r2SCAN+rVV10 predicts that a short-circuited capacitor of (001)-oriented monoclinic HfO2 (space group P21/c) with (110)-oriented tungsten electrodes (8 cation planes thick, clamped to the polar phase's lattice, twofold axis a along the polar phase's long axis, bcc W strained to fit the film, abrupt single-domain model) (remark: not checked against measurements) has a magnitude of E_⊥ in the film of 0.1 MV/cm.
HISS gives substitutional Si at the C site near the interface between SiO2 and the polar faces of 4H-SiC (0.4 Å into the 4H-SiC from interface 2, the C face, (000-1), of 4H-SiC against SiO2, at a site bonded to 4 Si, Fermi level at the VBM of 4H-SiC, against Si and graphite) (remark: one site in one model; not checked against measurements) a formation energy, charge state +1 of 2.93 eV, a formation energy, charge state 0 of 3.41 eV and a formation energy, charge state -1 of 8.59 eV.
B2GP-PLYP-D3(BJ)//ωB97X-D3(BJ) predicts that the Cr(OH)⁺ + O + 2e⁻ channel in electron ionization of gaseous CrO(OH) (remark: not checked against measurements) has an E_th (thermochemical, 0 K) of 12.89 eV.
r2SCAN-D4//ωB97X-D3(BJ) gives the NH3⁺ + BCl3 + 2e⁻ fragmentation channel of gas-phase BCl3(NH3) under electron impact (remark: not checked against measurements) an E_th (thermochemical, 0 K) of 10.89 eV.
scalar-relativistic r2SCAN predicts that an isolated system of one neutral calcium atom and one neutral indium atom (sign convention: + for a positive In end, state: lowest found) has a dipole moment function μ(R) at R = 1.2 Å of -5.30 D, a dipole moment function μ(R) at R = 1.3 Å of -7.59 D, a dipole moment function μ(R) at R = 1.4 Å of -7.73 D, a dipole moment function μ(R) at R = 1.5 Å of -2.18 D, a dipole moment function μ(R) at R = 1.6 Å of -2.17 D and a dipole moment function μ(R) at R = 1.8 Å of -2.07 D.
r2SCAN ΔSCF on r2SCAN+rVV10 geometries gives a C atom (bonded to H, C and N; one of 2 alike) of intact adsorbed 1,3-dimethylimidazol-2-ylidene on bare (111)-oriented copper surface (adsorbed at an areal density of 1.14/nm²) (remark: not checked against measurements; the hole is probably overscreened in this small cell; a charge-transfer final state, so the main line may lie higher) a core-level C 1s binding-energy shift (relative to C bonded to H, C and N in gaseous IMe, after adding the adsorbate-free surface's work function) of 0.15 eV and a final-state (screening) part of the C 1s shift (relative to C bonded to H, C and N in gaseous IMe, after adding the adsorbate-free surface's work function) of -1.97 eV.
ωB97M-V//PBE0-D3(BJ) gives the gas-phase reaction Al(iPr-amd)Cl2 → Al(CH3CH(CH3)NC(CH3)NCHCH3)Cl2 + CH3 (iPr-amd: N,N'-diisopropylacetamidinate) (remark: not checked against measurements) a heat of reaction, ΔH, at 298 K of 330.6 kJ mol⁻¹.
r2SCAN on HSE06 geometries predicts that a phosphorus–hydrogen defect pair (P(Si)–H(i)) in alpha-quartz SiO2 (charge +1, spin 1/2, about C1 symmetry, nucleus: P with 3 O at 1.51 to 1.55 Å, part of the defect and with the most spin) (remark: this charge is never the stable one) has a site spin magnetisation (Voronoi-cell integration) of 0.596 electrons.